DFT results

* parallel bilayer of MoSi2N4 in AbBcBbA AbBcBbA stacking, biaxial strain of +4%, stacking sequence read from the bottom up, capital letters denote anions: optB86b-vdW (remark: not checked against measurements) energy relative to AbBcBbA BcCaCcB stacking 75.11 meV per unit cell, interlayer spacing between the facing atomic planes 3.540 Å
* Si-substituted 2H-MoSe2 (P63/mmc, 2.08% of Se replaced, N_Si = 6.7×10²⁰ cm⁻³), layered bulk, neutral dopants in a periodic supercell, undoped r2SCAN+rVV10 lattice parameters, without SOC: r2SCAN on r2SCAN+rVV10 geometries (remark: not checked against measurements; one dopant per cell can't show mixed charge states) number of free carriers per dopant in the host's bands 0.00
* α-In2Se3-type monolayer of GaInSe3 (Se-Ga-Se-In-Se from the bottom), AbBaC-stacked and polar, not strained to the reference, which is the polar form with its tetrahedral metal below: r²SCAN (remark: not checked against measurements) energy relative to the polar form 5.25 meV per 5-atom cell
* reaction TiF4(g) + 7/3 (CH3)2NNH2(g) → TiN(s) + 7/3 CH3NCH2(g) + 1/6 N2(g) + NH3(g) + 4 HF(g): rev-vdW-DF2 (remark: this method missed its lab check, putting depositions too far uphill) electronic reaction energy 2.34 eV, reaction free energy with each gas at 1 bar (200 °C) -0.88 eV, reaction free energy with each gas at 1 bar (300 °C) -1.47 eV, reaction free energy with each gas at 1 bar (400 °C) -2.07 eV